Computed values

Formula & Space group & System & Functional & Remark & Computed E$_{gap}$ [eV] & lab value \\
\hline
Na$_3$La$_3$S$_3$Te$_2$Se & #8 & - & HISS & - & 2.8 & - \\
Mg$_3$ZnO$_4$ & #65 & -2% biaxial strain in the (001) plane & GW (G0W0@HSE06) & - & 6.7 & - \\
MgAg$_2$TiSe$_4$ & #82 & - & TPSSh & - & 1.8 & - \\
MgZn$_2$S$_2$Te & #44 & -1.6% uniaxial strain along [100] & DD-r²SCANH & - & 2.4 & - \\
Se$_4$I$_4$Br$_3$Cl & #1 & - & GW (G0W0@r²SCAN) & - & 2.1 & - \\
Ir$_2$CuAl$_4$ & #166 & - & HSE06 hybrid DFT & - & 0.0 & - \\
RaSrBiAsO6 & R3 & - & SCAN & - & 2.0 & - \\
nickel metasilicate (NiSiO$_3$) & #148 & - & PBEsol+U+SOC & - & 3.4 & - \\
gold(I) sulfide (Au$_2$S) & #224 & - & HSE06 hybrid DFT & - & 3.0 & - \\
Pt$_3$C & #167 & - & HSE06 hybrid DFT & - & 0.0 & - \\
SnGeSTe & R3m & +0.8% biaxial strain in the (0001) plane & GW (G0W0@HSE06) & doubtful: the gap is so narrow that the bands may be crossed or inverted & 0.1 & - \\
NbTi$_2$Mo$_5$ & #139 & on the lattice of NbW2Mo5 & HSE06 hybrid DFT & - & 0.0 & - \\
tin monophosphide (SnP) & #8 & - & HSE06 hybrid DFT & doubtful & 0.2 & - \\
WSi$_5$C$_6$ & #156 & - & HSE06 hybrid DFT & - & 0.0 & - \\
PbCl$_3$ & #225 & - & MS2 & - & 0.6 & - \\
Zn$_4$Sn$_3$GeN$_8$ & #1 & at 10 GPa & optPBE-vdW & - & 0.8 & - \\
Li2MgTiSe4 & P2/m & - & SCAN0 & - & 1.6 & - \\
CaAuZn$_2$Ge & #107 & - & HSE06 hybrid DFT & - & 0.0 & - \\
In$_2$Al$_4$P$_3$Sb$_3$ & #156 & on the lattice of In2Ga4P3Sb3 & sX-LDA & - & 0.7 & - \\
Ti3RuCN3 & P4mm & on the lattice of Ti3NbCN3 & optB88-vdW & - & 0.0 & - \\
B$_2$NP & #26 & +1.2% biaxial strain in the (001) plane & r2SCAN meta-GGA & - & 1.2 & - \\
ZrPtZn & P-62m & - & GGA-PBEsol & - & 0.0 & - \\
Rb2LiGaF6 & Fm-3m & - & HSE06 hybrid DFT & - & 8.9 & - \\
LaNi$_3$Cu$_2$ & #191 & +2.4% biaxial strain in the (0001) plane, other dimensions held & DFT-LDA & - & 0.0 & unstrained LaNi3Cu2 (Haucke compound, P6/mmm): band gap = 0 eV (a metal, no gap) \\